DFT results

Au₇Ag₉S₈ in R3̄m, no. 166 was studied in r2SCAN, of the electrons alone, at long wavelengths, where its optical refractive index equals 3.009 and its birefringence equals 0.024.

SbBO₄ in I4₁/amd, no. 141 was studied in r2SCAN, of the electrons alone, at long wavelengths, where its optical refractive index equals 2.038 and its birefringence equals 0.023.

Y2WO6 in P212121 was studied in r2SCAN, of the electrons alone, at long wavelengths, where its optical refractive index equals 2.075 and its birefringence equals 0.035.

Within r2SCAN, of the electrons alone, at long wavelengths, chalcopyrite CaGeN₂ is found to have an optical refractive index of 2.277 and a birefringence of 0.071.

KWSe2 in P-1 was studied in r2SCAN, of the electrons alone, at long wavelengths, where its optical refractive index equals 3.248 and its birefringence equals 1.290.

RbNa2O(OH) in I4mm was studied in r2SCAN, of the electrons alone, at long wavelengths, where its optical refractive index equals 1.667 and its birefringence equals 0.046.

Within r2SCAN, of the electrons alone, at long wavelengths, SnK₂F₆ in P3̄m1, no. 164 is found to have an optical refractive index of 1.435 and a birefringence of 0.012.

Within r2SCAN, of the electrons alone, at long wavelengths, Nb₂ZnBa₃O₉ in P3̄m1, no. 164 is found to have an optical refractive index of 2.174 and a birefringence of 0.025.

HgPbF₆ in R3̄, no. 148 was studied in r2SCAN, of the electrons alone, at long wavelengths, where its optical refractive index equals 1.693 and its birefringence equals 0.068.

Within r2SCAN, of the electrons alone, at long wavelengths, MgLiH₃ in R3c, no. 161 is found to have an optical refractive index of 1.899 and a birefringence of 0.011.

Within r2SCAN, of the electrons alone, CuCsBr₂ in I4̄m2, no. 119 is found to have an optical refractive index of 1.937 and a birefringence of 0.081.

Cu2P2SeS in P21 was studied in r2SCAN, of the electrons alone, where its optical refractive index equals 3.705 and its birefringence equals 0.167.